DFT results

Compound, Space group, System, Theory, Remark, Result
"initially bare amorphous HfO2, after adsorbing 7.5 HCl per nm²", -, "removal of one surface atom as HfCl4(g), 1.20 nm² cell", HSE06//r2SCAN+rVV10, "not checked against measurements; a rebuilt layer, which a real surface needn't reach; an upper bound; one patch of a glass that a learned potential made", "energy cost of removal at the easiest site found, with any ligands abstracted from the surface 0.04 eV"
bare Ru(0001), -, "reaction [C2H3O2]* + Ru(PhEt)(Et-chd) → [C2H3O2]Ru(PhEt)* + Et-chd (Ru(PhEt)(Et-chd) = (1-ethyl-1,4-cyclohexadiene)(ethylbenzene)ruthenium) at a full inhibitor layer of acetic acid (bound by AcOH → C2H3O2* + ½ H2; 7.6 per nm²), less one molecule per cell,, 1.57 nm² cell, gas at 10 Pa", transition-state theory on rev-vdW-DF2//r2SCAN+rVV10, "not checked against measurements; from a constrained structure, not a true saddle; with estimated vibrations", "Arrhenius activation energy of the reaction from the adsorbed state at 250 °C 2.61 eV; log10 of the first-order rate constant for reaction of the adsorbed species, in s⁻¹, at 250 °C -10.1; log10 γ (γ = reaction probability per collision) at 250 °C -25.7"
"metal–insulator–metal stack of o-Hf0.5Zr0.5O2 and two W(001) contacts, enriched in oxygen by 6.0 atoms per nm²", -, Zr atom (bonded to 6 O at 2.02 to 2.16 Å; 3.4 Å from the defect's centre; 3.0 Å into the orthorhombic Hf0.5Zr0.5O2 from the electrode's outer plane that the polarization points towards) at Cl on O's site (1.5 Å into the orthorhombic Hf0.5Zr0.5O2 from the electrode's outer plane that the polarization points towards) in a stack, r2SCAN, "one small model of the interface; the stack has a lower, rebuilt form; includes a wider rearrangement of the stack", net atomic charge of Zr from Bader analysis of the ground state 2.60 e; screening charge (electrons gained) on the core-hole atom in bands within roughly 1 eV of E_F 0.68
gallium–bromine neutral-atom pair in isolation, -, "lowest electronic state found, positive if the Br end is positive", scalar-relativistic r2SCAN, -, dipole at 0.6 Å internuclear separation 1.84 D; dipole at 0.7 Å internuclear separation 1.11 D; dipole at 0.8 Å internuclear separation 1.55 D; dipole at 0.9 Å internuclear separation 2.09 D; dipole at 1 Å internuclear separation 2.47 D; dipole at 1.1 Å internuclear separation 2.71 D
magnesium monoxide (MgO), Fm-3m, "Ba on the Mg site (BaMg), neutral, 1e20 defects/cm³, 300 K, relaxation-time approximation", PBEsol (partly with r2SCAN force constants) + T-matrix and Boltzmann transport, the same calculation in r2SCAN missed its lab check, phonon frequency f_50 at 50% of the accumulated κ_ph 6.3 THz; phonon mean-free-path threshold below which 50% of heat conduction occurs 19 nm
the gas-phase dissociative electron attachment e⁻ + ZrHCl → ZrH⁻ + Cl, -, -, PBE0-D3(BJ)//ωB97X-D3(BJ), not checked against measurements, thermochemical threshold E_th(0 K) 4.53 eV
"wurtzite CoO(0001) with 5.7 bridging OH per nm² (a model of cobalt's native oxide) versus methylated amorphous SiO2 (a model of SiOCH), with 2.8 Si-CH3 and 1.4 OH per nm²", -, "initial uptake of bis(ethylcyclopentadienyl)ruthenium after the inhibitor acetylacetone (enol) (100 Pa; a full layer wherever it stays), precursor at 10 Pa", transition-state theory on HSE06-D3(BJ)//r2SCAN+rVV10 (no better than guessing on published processes), "r2SCAN+rVV10 missed its lab check on sticking probabilities; first steps on ideal surfaces, not a film's selectivity; one patch of a glass that a learned potential made; the slab may have a lower form; this approach missed its lab check on selectivity; uptake on SiOCH may be too high; uptake on oxidised Co is rough", "log10 of the uptake rate ratio, surface-oxidized Co versus SiOCH, 250 °C -13.3; log10 of the uptake rate ratio, surface-oxidized Co versus SiOCH, 350 °C -11.9"
gas-phase dissociation tBu-amd → CH3C(N)NC(CH3)3 + tBu, -, "parent molecule: the neutral radical of the N,N'-di-tert-butylacetamidinato ligand", PBE0-D3(BJ)//ωB97X-D3(BJ), not checked against measurements, energy required to break the bond at T = 0 K 2.67 eV
substitutional W at the Rh site of the Σ5 (310)[001] symmetric tilt grain boundary in CsCl-type RhAl, -, one solute atom per 0.84 nm², PBEsol, not checked against measurements, "lowest segregation energy, referenced to a substitutional site in bulk RhAl (negative values favour segregation) -0.81 eV"
O at the Σ7 (321)[-111] symmetric tilt grain boundary in fcc Cu, -, "interstitial, 4.18 solute atoms per nm²", LAK + Landauer transport, the same calculation in r2SCAN missed its lab check on pure metals' clean boundaries; the solute changed the boundary's structure; may not be converged, solute-induced increase in specific grain boundary resistance 0.537 fΩ m²; RA 0.699 fΩ m²; mean electron reflection probability 44.4 %; G/A (Landauer) 0.6343 ×10¹⁵ S/m²
InGaZnO4 with an amorphous structure, -, "In atom (bonded to 5 O; 3.92 Å from the defect) at interstitial H (charge -1; as a hydroxyl; nearest metals Ga at 2.5 Å, Ga at 2.7 Å, In at 2.7 Å, Zn at 2.7 Å and Ga at 2.8 Å)", r2SCAN, "not checked against measurements; a learned potential made the glass; it may ionize in a larger cell; metals trap two of the electrons, and in HSE06 such forms are almost never as stable as charge +1; includes a lasting rearrangement of the glass; without the cell's charged background, about 0.2 eV higher per unit of positive charge; with the core hole its sign may differ", "initial-state ΔBE(In 1s) vs. the In mean in the defect-free film 0.19 eV; initial-state contribution to the In 1s binding energy shift, referenced to the same atom with no defect present 0.04 eV"
beta-trisilicon tetranitride, -, "Ta on the Si site (TaSi), charge +1, no free-carrier scattering, averaged over directions", HSE06 (partly with r2SCAN force constants) + T-matrix and Boltzmann transport, the same calculation in r2SCAN missed its lab check on dopants that give free carriers; the defect's scattering is probably a little low; this method makes the pure crystal's conductivity far too high; a defect's relative effect may be much too large, critical defect density n_c for a 10% loss of lattice thermal conductivity (LTC) at room temperature 1.5e+18 per cm³; critical defect density n_c for a 50% loss of lattice thermal conductivity (LTC) at room temperature 2.8e+19 per cm³
"Te-substituted Pca2₁ HfO2, 12.5% of cation sites", -, "stress-free, one quasi-random Hf28Te4O64 cell", r2SCAN+rVV10, not checked against measurements, mean high-frequency relative permittivity 5.00
CH3CH(CH3)NCH* → CH3CH(CH3)NC* + H* on Ni(111), -, -, harmonic transition-state theory on optB88-vdW//rev-vdW-DF2, the same calculation in rev-vdW-DF2 missed its lab check on barriers, "200 °C forward rate constant, log10(k/s⁻¹) 6.6; 300 °C forward rate constant, log10(k/s⁻¹) 7.8; 400 °C forward rate constant, log10(k/s⁻¹) 8.7; log10 of the backward rate constant in site⁻¹ s⁻¹ at 300 °C and unit coverages 4.2"
"HfBr4 adsorbed on hydroxylated anatase TiO2(001), with 4.7 terminal OH per nm²", -, "coverage 0.78 per nm², intact", r2SCAN+rVV10, "not checked against measurements; distant slab atoms move, so it may depend on the cell's size; the real surface's reconstruction is left out", binding energy to the surface (negative if bound) -1.78 eV
the gas-phase dissociative electron attachment e⁻ + ZnMe(CH2Ph) → ZnMe⁻ + CH2Ph, -, -, PBE0-D3(BJ)//ωB97X-D3(BJ), not checked against measurements, thermochemical threshold E_th(0 K) 1.74 eV
CO adsorbed on W(110), -, 1.14 nm² cell, r2SCAN+rVV10//rev-vdW-DF2, -, "E_ads per adsorbate at 14.1 nm⁻² (average, negative = bound) -1.97 eV"
bulk crystalline CoCl2, R-3m, etch reaction CoCl2(s) + PEt3(g) → CoCl2(PEt3)(g), rev-vdW-DF2//r2SCAN+rVV10, only r2SCAN+rVV10 has a lab check's verdict; another spin state is close in energy, overall energy of reaction per atom etched 0.33 eV
"Si(111), with one H on each top Si atom", -, "ordered monolayer of the alkene C20H40 (Si-H* + R-CH=CH2 → Si-CH2CH2R*, R = octadecyl), 3.13 molecules per nm², 2 per cell", r2SCAN+rVV10 on rev-vdW-DF2 geometries, this kind of calculation missed its lab check; such changes were mostly too negative, "work function shift ΔΦ on coating (vacuum-level step, excluding band bending) -0.68 eV"
MoCl5* + SiI3* -> MoCl4* + SiClI3* on Si-terminated tetragonal MoSi2 (112), -, -, harmonic transition-state theory on r2SCAN+rVV10//rev-vdW-DF2, "the same calculation in rev-vdW-DF2 missed its lab check on barriers; an adsorbate has partly split; close to its periodic image, so may depend on the cell's size; a much lower path may exist; only an estimate, as no saddle converged; further bonds break past the saddle", log10 of the backward rate constant in site⁻¹ s⁻¹ at 300 °C and unit coverages -2.0
the gas-phase dissociative ionization e⁻ + TaCl4(OAc) → TaCl4⁺ + OAc + 2 e⁻, -, -, r2SCAN-D4//ωB97X-D3(BJ), not checked against measurements, thermochemical threshold E_th(0 K) 11.15 eV
decomposition of surface-bound SiHOC(CH3)(CHC(CH3)(O)) to adsorbed acetylacetonate and adsorbed SiH on molybdenum (110), -, acac: acetylacetonate, harmonic transition-state theory on optB88-vdW//rev-vdW-DF2, the same calculation in rev-vdW-DF2 missed its lab check on barriers, "200 °C forward rate constant, log10(k/s⁻¹) 12.6; 300 °C forward rate constant, log10(k/s⁻¹) 12.7; 400 °C forward rate constant, log10(k/s⁻¹) 12.7; log10 of the backward rate constant in site⁻¹ s⁻¹ at 300 °C and unit coverages 5.4"
α-cristobalite SiO2(101) with 4.9 single silanols per nm², -, "etch step (*O)3Si(CF3) + HCl(g) → (*O)2SiCl(CF3) + *OH (HCl breaking the Si-O back bond), 1.63 nm² cell", r2SCAN+rVV10, -, Si-Cl distance at the transition state (a bond that the reaction forms) 2.86 Å; O-H distance at the transition state (a bond that the reaction forms) 1.07 Å; chlorine–hydrogen separation in the transition state for the bond that breaks 1.77 Å; silicon–oxygen separation in the transition state for the bond that breaks 1.77 Å
wurtzite GaN with Sr on 4.17% of the cation sites and Ti on 4.17% of the cation sites, -, "stress-free, one quasi-random Ga44Sr2Ti2N48 cell", HSE06, not checked against measurements, a lattice parameter 3.222 Å; lattice parameter c 5.213 Å
gas-phase ion-pair formation e⁻ + GeMe3(OSiMe3) → GeMe2(OSiMe3)⁺ + CH3⁻ + e⁻, -, -, B2GP-PLYP-D3(BJ)//ωB97X-D3(BJ), not checked against measurements, thermochemical threshold E_th(0 K) 9.59 eV
"surface reaction Nb(CH3)Cl_ads → NbCl_ads + CH3_ads on NbSi2(10-12), Si termination", -, -, optB88-vdW//rev-vdW-DF2, the same calculation in rev-vdW-DF2 missed its lab check, "forward barrier E_a,fwd, referenced to the adsorbed reactant 0.53 eV"
thermal NiAl ALD on NiAl(110) (Al/Ni termination) with the pulse sequence Ni(Me-amd)2 → AlI3 → H2, -, "doses: 10 Pa for 2 s then 100 Pa for 10 s then 100 Pa for 10 s, with 5 s purges, Me-amd: N,N'-dimethylacetamidinate", a mean-field microkinetic model on optB88-vdW//rev-vdW-DF2 (worse than guessing on published processes), "this model missed its lab check; growth from the precursor alone may be false; the precursor already loosens a ligand as it lands; the model has no sink for the precursor's carbon, so any that stays limits growth; unlimited, CVD-like growth from an endless supply of gas, off the film's composition, with solid C favoured", net Al gain per ALD cycle at a substrate temperature of 200 °C 0.038 atoms/nm²; net Ni gain per ALD cycle at a substrate temperature of 200 °C 62 atoms/nm²; net Al gain per ALD cycle at a substrate temperature of 300 °C 3.4 atoms/nm²; net Ni gain per ALD cycle at a substrate temperature of 300 °C 5100 atoms/nm²; net Al gain per ALD cycle at a substrate temperature of 400 °C 98 atoms/nm²; net Ni gain per ALD cycle at a substrate temperature of 400 °C 52000 atoms/nm²
the gas-phase dissociation AlMe(AsH3) → AlMe + AsH3, -, -, ωB97M-V//ωB97X-D3(BJ), not checked against measurements, energy required to break the bond at T = 0 K 0.07 eV
HfZrO4, P-1, "interstitial Ti, an ordered alloy, with the pure elements as reservoirs", rev-vdW-DF2 with HSE06 band edges, a lower state may be missing; not checked against measurements, defect formation energy at mid-gap -0.10 eV; favored charge state for the Fermi level at the gap center 3 e
pseudomorphic Re overlayer on single-layer WSe2, -, -, rev-vdW-DF2, the same calculation in r2SCAN+rVV10 missed its lab check on wetting; a form with a torn or sheared substrate is lower, "ΔE_f (ML 1) per atom vs. unstrained bulk metal, negative for wetting 4.85 eV; ΔE per atom for adding monolayer 2 from unstrained bulk metal -1.13 eV; energy per unit area to cover the bare substrate with one monolayer taken from the bulk metal 8.22 J/m^2; monolayer binding energy per adatom, relative to atoms in vacuum, for the first ML (> 0 if bound) 3.23 eV"
Ga–As bond oxidation in Ga(OH)2(H2O)-AsH2 (GaAs cluster model) by aqueous H2O2, -, "1 further explicit water, etchant at 1 mol/L, multistep oxidation", ωB97M-V/C-PCM//B3LYP-D4, "this method missed its lab check; the change with temperature is unreliable; B3LYP-D4 and ωB97M-V disagree, so the saddle may be misplaced; probably too high, as this functional overestimates saddles with a long O-O bond; the metal has fewer neighbors than in many solids, so may react far more easily than its film; the metal may hold too few waters; ωB97M-V's barriers on metals are below measured ones", common logarithm of the transition-state theory (TST) rate per bond per second in 1 molar etchant at 80 °C -5.4
gaseous Ir(C2H4), -, name: (ethylene)iridium, ωB97M-V without VV10//ωB97X-D3(BJ), not checked against measurements, mean static electronic polarisability 10.1 Å³